At the PBEsol level, a neutral Si-on-Au antisite (Si_Au) (site 1 of 3) in La2Au4Al3Si [P-4m2, no. 115] (30-atom cell) shows an electronic density of states near the Fermi level (within about 0.4 eV) of 0.438 states/eV per atom. At the r2SCAN level, Ge at the Ga position (Ge_Ga) (next to 8 Ga, 2 La and 2 Sc) in LaScGa6 [P4/mmm, no. 123] (1 in 24) shows an electronic density of states near the Fermi level (within about 0.4 eV) of 0.413 states/eV per atom. At the revTPSS level, CaFeB [P4/nmm, no. 129] shows an electronic density of states near the Fermi level (within about 0.4 eV) of 0.672 states/eV per atom, a spin polarization near the Fermi level of -37.28 % and a maximum spin magnetic moment on a single atom of 0.933 μB. At the r2SCAN level, In7Sn5 [Pmm2] shows an electronic density of states near the Fermi level (within about 0.4 eV) of 0.454 states/eV per atom. At the r2SCAN level, HfTaC2 [R-3m, no. 166] shows an electronic density of states near the Fermi level (within about 0.4 eV) of 0.257 states/eV per atom. According to vdW-DF2, Ti4Al3 [Cmmm, no. 65] has an electronic density of states near the Fermi level (within about 0.4 eV) of 0.723 states/eV per atom. According to HSE06, a neutral Sc-on-Pt antisite (Sc_Pt) (next to 12 Pt) in ScPt7 [Fm-3m, no. 225] (32-atom cell) has an electronic density of states near the Fermi level (within about 0.4 eV) of 0.710 states/eV per atom. According to PBEsol, HfWO4 [P4/nmm, no. 129] has an electronic density of states near the Fermi level (within about 0.4 eV) of 0.690 states/eV per atom. At the HSE12s level, Pt at the Rh position (Pt_Rh) in Nb6WRh [I4/mmm, no. 139] (1 in 4) shows an electronic density of states near the Fermi level (within about 0.4 eV) of 0.602 states/eV per atom. According to r2SCAN, Sc at the Sn position (Sc_Sn) in Cu3Au-type Pt3Sn (1 in 8) has an electronic density of states near the Fermi level (within about 0.4 eV) of 0.359 states/eV per atom. According to r2SCAN+SOC, a neutral Sn-on-Ir antisite (Sn_Ir) (5-fold site) in CaIr2Sn2 [P4/nmm, no. 129] (30-atom cell) has an electronic density of states near the Fermi level (within about 0.4 eV) of 0.387 states/eV per atom. According to PBEsol, TiCoRh [P2/c, no. 13] has an electronic density of states near the Fermi level (within about 0.4 eV) of 0.956 states/eV per atom and a spin polarization near the Fermi level of -2.79 %. At the optB88-vdW level, SnPt4Se10 [P-3m1] shows an electronic density of states near the Fermi level (within about 0.4 eV) of 0.202 states/eV per atom. At the r2SCAN+SOC level, Bi at the Zr position (Bi_Zr) (site 1 of 2) in Zr4SnS8 [R-3m, no. 166] (1 in 8) shows an electronic density of states near the Fermi level (within about 0.4 eV) of 0.405 states/eV per atom. At the r2SCAN+D3(BJ)-ATM level, Al at the B position (Al_B) in Ta5B2Ge [I4/mcm, no. 140] (12.5% Al) shows an electronic density of states near the Fermi level (within about 0.4 eV) of 0.330 states/eV per atom. At the r2SCAN+rVV10 level, Fe substituting for Au in Au [Im-3m] (1 in 32) (remark: doubtful: the run may have ended in a false, metastable or unconverged electronic or spin state) shows an electronic density of states near the Fermi level (within about 0.4 eV) of 0.313 states/eV per atom, a spin polarization near the Fermi level of -15.22 %, a net spin magnetization integrated over the cell of 3.099 μB and a maximum spin magnetic moment on a single atom of 3.343 μB.